Formula; Space group; Theory; Bulk modulus B_0 [GPa]
lithium superoxide (LiO₂); No. 61; r2SCAN meta-GGA; 57
Cr3Rh7; C2/m; r2SCAN meta-GGA; 224